DFT results

PtSr2Zn (No. 160) | PBEsol | C13 11.62 GPa | C33 27.40 GPa | C44 6.05 GPa | orientationally averaged unscreened plasma frequency 3.607 eV | intraband plasma frequency ωp (E ∥ ab) 3.608 eV | intraband plasma frequency ωp (E ∥ c) 3.607 eV